Within DFT (r2SCAN), a (211)-oriented surface of IrZr (#62) is found to have a surface energy σ of 1.9 J m-2.

Within r2SCAN+U, a (001)-oriented surface of Ti4MnSr3O12 (#137) (remark: may be polar) is found to have a surface energy σ of 1.2 J m-2.

A (11-2)-oriented surface of MoTa35N18 (#8) was studied in DFT (r2SCAN), where its surface energy σ equals 3.1 J m-2.

A (321)-oriented surface of Zn4Ir3Ni (#229) was studied in DFT (r2SCAN), where its surface energy σ equals 2.1 J m-2.

The (110) surface of LiMgBeInTe4 (I-4) was studied in r2SCAN+rVV10, where its surface energy σ equals 0.5 J m-2.

The (110) surface of Sc4Zr2Cu8Be12Zn3 (C2/m) was studied in DFT (r2SCAN), where its surface energy σ equals 2.0 J m-2.

Within DFT (r2SCAN), the (001) surface of Zr4WMoC2N2 (Pmma) is found to have a surface energy σ of 1.3 J m-2.

The (201) surface of Sr2YGa2S6F (P-421m) was studied in r2SCAN+rVV10, where its surface energy σ equals 0.5 J m-2.

A (01-12)-oriented surface of MgCaTeSe (#160) was studied in r2SCAN+rVV10, where its surface energy σ equals 0.4 J m-2.

Within DFT (r2SCAN), a (131)-oriented surface of C49 TiSi2 (#63) is found to have a surface energy σ of 1.6 J m-2.

A (0001)-oriented surface of Cu2ThAs2 (#164) was studied in DFT (r2SCAN), where its surface energy σ equals 0.5 J m-2.

Within DFT (r2SCAN), the (110) surface of CaRhGe3 (Pm-3n) (remark: perhaps lowered by a distortion) is found to have a surface energy σ of 0.9 J m-2.

Within DFT (r2SCAN), a (02-21)-oriented surface of B13C2 (#166) is found to have a surface energy σ of 3.0 J m-2.

A (0001)-oriented surface of W2AuN3 (#187) was studied in DFT (r2SCAN), where its surface energy σ equals 1.5 J m-2.

A (10-12)-oriented surface of NaRb2 (#194) was studied in r2SCAN+rVV10, where its surface energy σ equals 0.1 J m-2.

A (10-1)-oriented surface of La3PbSb4S12 (#1) was studied in r2SCAN+rVV10, where its surface energy σ equals 0.3 J m-2.

Within DFT (r2SCAN), a (201)-oriented surface of Pd4Zr3P3 (#62) is found to have a surface energy σ of 1.7 J m-2.

A (110)-oriented surface of Os2NbTa2 (#139) was studied in DFT (r2SCAN), where its surface energy σ equals 2.6 J m-2.

Within DFT (r2SCAN), the (111) surface of PtGaGe (F-43m) is found to have a surface energy σ of 0.9 J m-2.

Within DFT (r2SCAN), a (01-12)-oriented surface of Zr4SiCN4 (#160) is found to have a surface energy σ of 2.1 J m-2.

A (10-11)-oriented surface of AlBe3CuO5 (#186) was studied in r2SCAN+U (remark: may be polar), where its surface energy σ equals 1.6 J m-2.

Within r2SCAN+rVV10, a (100)-oriented surface of In8As7PS32 (#81) (remark: may be polar) is found to have a surface energy σ of 0.4 J m-2.

The (101) surface of VReSi4 (P21/m) was studied in DFT (r2SCAN), where its surface energy σ equals 2.2 J m-2.

Within DFT (r2SCAN), the (100) surface of In2AlBAs4 (I-4) is found to have a surface energy σ of 0.9 J m-2.

Within DFT (r2SCAN), the (110) surface of Hf3Sn7O20 (Cmmm) is found to have a surface energy σ of 1.5 J m-2.

The (111) surface of Mg4Rh7As6 (Im-3m) was studied in DFT (r2SCAN), where its surface energy σ equals 1.1 J m-2.

A (0001)-oriented surface of ThCeO4 (#166) was studied in DFT (r2SCAN), where its surface energy σ equals 0.9 J m-2.

Within DFT (r2SCAN), the (111) surface of PbIr2S4 (Fd-3m) (remark: perhaps lowered by a distortion) is found to have a surface energy σ of 0.6 J m-2.

Within DFT (r2SCAN), the (112) surface of FeNi12Ga2Sb (I4/mmm) is found to have a surface energy σ of 2.1 J m-2.

Within DFT (r2SCAN), a (111)-oriented surface of Zn16Mg16OTe31 (#35) is found to have a surface energy σ of 0.3 J m-2.

Within DFT (r2SCAN), a (10-12)-oriented surface of Al3OsCo2 (#164) is found to have a surface energy σ of 2.4 J m-2.

A (001)-oriented surface of Co2MnNb (#123) was studied in DFT (r2SCAN), where its surface energy σ equals 2.3 J m-2.